Calculated properties

zinc telluride (ZnTe), As_Te defect, 1 in 16 / r2SCAN / energy of substitution: 1.2 eV
Al4SbPAs2 (space group Pm, no. 6) / WC / effective mass of electrons: 0.15 m_e
CoNiPd2Ge2Si2 (space group Pm, no. 6) / RPBE (remark: doubtful: it includes the strain energy of another functional's geometry) / mixing energy relative to CoNi3Ge2Si2 and CoPd3Ge2Si2 in the Pm structure: 37.06 meV atom⁻¹
rock-salt YN (space group Fm-3m), (001) surface, 12.3 Å film / PBE / specific surface energy: 1.0 J m-2
Sn2Ge2S5Se3, sheet / PBEsol / average nearest-neighbor distance: 2.483 Å / height difference Δz between the highest and lowest atoms: 3.283 Å / lattice parameter a: 3.586 Å / lattice parameter b: 12.41 Å / mean Sn–neighbor distance (6 nearest neighbors): 2.594 Å / mean Ge–neighbor distance (6 nearest neighbors): 2.491 Å
Pt2CuAl (space group P4/mmm, no. 123), Ga_Al defect, 1 in 8 / r2SCAN / lattice parameter a: 3.970 Å / lattice parameter c: 3.501 Å / mean dopant-site bond length (CN = 12): 2.712 Å / atomic volume change ΔΩ/Ω0: 0.213 %
ferroelectric orthorhombic hafnium oxide, (100) surface, 10.4 Å film / r2SCAN / CBM depth below vacuum: 2.8 eV [measured: HfO2 (phase not stated): electron affinity 2.7 eV]
GaBNSb (space group P3m1), neutral N interstitial, 36-atom cell, from the pure elements / PBE (remark: doubtful: it includes the strain energy of another functional's geometry) / E_form: 1.0 eV
Y4SeSTe4 (space group Imm2, no. 44), I_Te defect (site 1 of 2), 1 in 12 / r2SCAN / energy of substitution: 0.3 eV
SnSi2CGe2 (space group P3m1, no. 156), (11-20) surface, 5.6 Å film / r2SCAN (remark: doubtful: it includes the strain energy of another functional's geometry) / specific surface energy: 1.2 J m-2
CoAg (space group P-6m2), (11-20) surface, 9.3 Å film / PBEsol / N(E) within ~0.2 eV of EF: 1.198 states/eV per atom / highest spin magnetic moment among all atomic sites: 1.794 μB
YOI (space group P4/nmm) / PBE+D3(BJ) / elastic stiffness c44: 13.11 GPa / Poisson's ratio (Voigt–Reuss–Hill average): 0.217